Calculated properties

According to HSE06, a (100) slab of BaSr$_8$Ca$_4$ in No. 87 (thickness t = 14.8 Å) has a density of states within about 0.2 eV of the Fermi energy of 1.133 states/eV per atom.

According to mBEEF, Mo$_{V}$ (site 2 of 3) in V$_7$Ir in No. 139 (sublattice concentration 1/28) (remark: doubtful: it includes the strain energy of another functional's geometry) has an energy of substitution of -0.16 eV.

At the HISS level, aluminum diboride in No. 191 shows a density of states within about 0.2 eV of the Fermi energy of 0.105 states/eV per atom.

According to r2SCAN+SOC, a (100) slab of BaAg$_2$Ge$_2$ in No. 139 (thickness t = 9.1 Å) has a density of states within about 0.2 eV of the Fermi energy of 0.420 states/eV per atom.